Simulation summary

At the DFT-PBEsol level, ZnCd3O8 (R-3, No. 148) shows a bulk modulus of 129 GPa. According to PBEsol+D3(BJ), LiCd2GaTe4 (I-42m, No. 121) has a bulk modulus of 40 GPa. At the DFT-PBEsol level, Ba2Pd6AlSb (R-3m, No. 166) shows a bulk modulus of 83 GPa. At the MACE-MPA-0 (machine-learned potential) level, Pd20Zn3Cd (I4/mmm, No. 139) shows a bulk modulus of 144 GPa. At the DFT-r2SCAN level, GdYSc2O6 (Pmn21, No. 31) shows a bulk modulus of 178 GPa. At the DFT-PBEsol level, Sc6AlN7 (R-3m, No. 166) shows a bulk modulus of 217 GPa. At the DFT-HSE06 level, Sr3GaO (Pm-3m, No. 221) shows a bulk modulus of 42 GPa. At the DFT-PBEsol level, In4GaP5 (I-4m2, No. 119) shows a bulk modulus of 70 GPa.